[r2SCAN+rVV10 with HSE06 band edges] Pm-3m TiTc(100) on Pnma BaH2(100) (remark: this method failed a lab check: a barrier's change between two metals on one substrate): n-SBH = 1.27 eV, p-SBH = 2.61 eV
[r2SCAN+rVV10 with HSE06 band edges] P4/nmm HfSiS(001)/I-42m Cu2HgSiTe4(103) contact (remark: this method failed a lab check: a barrier's change between two metals on one substrate): n-SBH = 0.46 eV, p-SBH = 0.24 eV
[r2SCAN+rVV10 with HSE06 band edges] I4/m Zr5Te4(100)/P2_13 FeSi(110) contact (remark: this method failed a lab check: a barrier's change between two metals on one substrate): n-SBH = 0.77 eV, p-SBH = 0.68 eV
[r2SCAN+rVV10 with HSE06 band edges] P63/mmc PdTe(10-10) on R-3m RbTmS2(10-14) (remark: this method failed a lab check: a barrier's change between two metals on one substrate; 4f levels left out): n-SBH = 2.40 eV, p-SBH = 0.79 eV
[r2SCAN+rVV10 with HSE06 band edges] Pnma NiSi(111) on P63/mmc Zr2N2S(0001) (remark: this method failed a lab check: a barrier's change between two metals on one substrate): n-SBH = -0.02 eV, p-SBH = 1.45 eV
[r2SCAN+rVV10 with HSE06 band edges] Zn(0001) on Si2N2O(110) (sinoite structure): n-SBH = 4.01 eV
[r2SCAN+rVV10 with HSE06 band edges] P-62m TaN(11-20) on Pnnm PtO2(110) (remark: this method failed a lab check: a barrier's change between two metals on one substrate): n-SBH = 0.86 eV, p-SBH = 1.25 eV
[r2SCAN with HSE06 band edges] ZrIr3/AlN(10-10) Schottky contact (remark: this method failed its lab check): n-SBH = 3.03 eV, p-SBH = 2.58 eV
[r2SCAN with HSE06 band edges] YIn/GaSb(110) Schottky contact (remark: this method failed its lab check): n-SBH = 0.28 eV, p-SBH = 0.26 eV
[r2SCAN+rVV10 with HSE06 band edges] Pm-3m YbPd(111) on P-3m1 SrMg2Sb2(0001) (remark: this method failed a lab check: a barrier's change between two metals on one substrate): n-SBH = 0.66 eV, p-SBH = 0.64 eV
[r2SCAN+rVV10 with HSE06 band edges] Pmmn Ag3Sn(100)/P-4m2 InGaAs2(100) [zincblende (110)] contact (remark: this method failed a lab check: a barrier's change between two metals on one substrate): n-SBH = 0.14 eV, p-SBH = 0.41 eV
[r2SCAN with HSE06 band edges] NbPd3/6H-SiC(0001) Schottky contact (remark: this method failed its lab check): n-SBH = 1.56 eV, p-SBH = 1.35 eV
[r2SCAN with HSE06 band edges] Ru/InGaP2(001) Schottky contact (remark: this method failed a lab check: a barrier's change between two contacts on one III–V crystal; this method failed a lab check: a barrier's change between two nitrides or other such compounds on Si or Ge): n-SBH = 0.93 eV, p-SBH = 0.80 eV
[r2SCAN+rVV10 with HSE06 band edges] Pm-3m NbIr3(110)/Ia-3 Gd2O3(110) contact (remark: this method failed a lab check: a barrier's change between two metals on one substrate; 4f levels left out): n-SBH = 1.55 eV, p-SBH = 3.84 eV
[r2SCAN+rVV10 with HSE06 band edges] I4/mmm In(101)/R-3m NaN3(01-12) contact (remark: this method failed a lab check: a barrier's change between two metals on one substrate): n-SBH = 2.60 eV, p-SBH = 2.64 eV
[r2SCAN with HSE06 band edges] Ni2Si/InAlAs2(001) Schottky contact (remark: this method failed a lab check: a barrier's change between two contacts on one III–V crystal; this method failed a lab check: a barrier's change between two nitrides or other such compounds on Si or Ge): n-SBH = 0.63 eV, p-SBH = 0.73 eV
[r2SCAN with HSE06 band edges] TaN on CdSe(10-10) (remark: this method failed a lab check: a barrier's change between two contacts on one III–V crystal; this method failed a lab check: a barrier's change between two nitrides or other such compounds on Si or Ge): n-SBH = -0.15 eV, p-SBH = 1.57 eV
[r2SCAN with HSE06 band edges] Pd5B2/diamond(110) Schottky contact (remark: this method failed its lab check): n-SBH = 4.31 eV, p-SBH = 0.99 eV
[r2SCAN with HSE06 band edges] Ni2Ge on α-Ga2O3(11-20) (remark: this method failed its lab check): n-SBH = 1.68 eV, p-SBH = 2.95 eV
[r2SCAN with HSE06 band edges] NiB/Ga2AsSb(001) Schottky contact (remark: this method failed its lab check): n-SBH = 0.16 eV, p-SBH = 0.26 eV
[r2SCAN with HSE06 band edges] CaAg on Si(001) (remark: this method failed its lab check): n-SBH = 0.11 eV, p-SBH = 1.01 eV
[r2SCAN with HSE06 band edges] Au3In on ZnO(10-10) (remark: this method failed its lab check): n-SBH = 0.00 eV, p-SBH = 2.50 eV
[r2SCAN with HSE06 band edges] TiAl/GaAs(001) Schottky contact (remark: this method failed a lab check: a barrier's change between two contacts on one III–V crystal; this method failed a lab check: a barrier's change between two nitrides or other such compounds on Si or Ge): n-SBH = 0.30 eV, p-SBH = 0.93 eV
[r2SCAN with HSE06 band edges] AuCu on Si(111) (remark: this method failed its lab check): n-SBH = 0.66 eV, p-SBH = 0.46 eV